First-principles data

| Crystal | System | Method | Remark | E$_{TS}$ relative to the gas-phase reactant [eV] | Transition-state destabilization relative to the clean surface, both energies referenced to the gas (positive = less stable) [eV] |
|---|---|---|---|---|---|
| breakdown of Ru(CH$_{2}$CHCHCH$_{2}$)(CO)$_{3}$* into Ru(CO)$_{3}$* and CH$_{2}$CHCHCH$_{2}$* on an Ru(0001) surface carrying a preadsorbed O layer of 10.1 atoms per nm² | simulation cell of 1.59 nm² in the surface plane | r2SCAN+rVV10//rev-vdW-DF2 | the same calculation in rev-vdW-DF2 missed its lab check on clean surfaces' barriers; the barrier may be too high, as the path starts above the reactants' lowest state; only an estimate, as no saddle converged | -1.07 | 3.44 |
| MoO$_{2}$I$_{2}$* → MoOI$_{2}$* + O* on Mo(110) precovered with 14.3 Al/nm² | simulation cell of 1.12 nm² in the surface plane | r2SCAN+rVV10//rev-vdW-DF2 | the same calculation in rev-vdW-DF2 missed its lab check on clean surfaces' barriers | -4.26 | 2.29 |